Computed values

At the ωB97M-V/SMD//B3LYP-D4 level, the second intermediate in the aqueous cleavage of the Si-N bond of Si(NH2)2-NH in the ring Si(NH2)2NH(SiH2NH)3 (a cluster model of silicon nitride) by water (3 further explicit waters, in pure water, associative path; at this point: adduct) shows a Si-N Wiberg bond order (bond to the leaving group) of 0.45, an intrinsic atomic orbital charge on the central Si of 1.74 e, an intrinsic atomic orbital charge on the leaving N of -0.96 e and a Si-O Wiberg bond order (new bond) of 0.76. According to ωB97M-V/SMD//B3LYP-D4, the second activated complex formed as water breaks the Si–N bond of SiF3-NHSi(CH3)3 (a cluster mimicking SiCN) in an aqueous medium (3 further explicit waters, in pure water, associative path; at this point: H transfer) has a Si-N Wiberg bond order (bond to the leaving group) of 0.76, an intrinsic atomic orbital charge on the central Si of 1.96 e and an intrinsic atomic orbital charge on the leaving N of -1.17 e.